Simulation summary

* tin zinc selenide SnZnSe2 [R3m]: PBE+D3(BJ) (remark: without LO-TO splitting) highest optical phonon frequency at Γ 242 cm^-1
* Co2PdNi intermetallic [R-3m]: EAM (force field) (remark: without LO-TO splitting) highest optical phonon frequency at Γ 307 cm^-1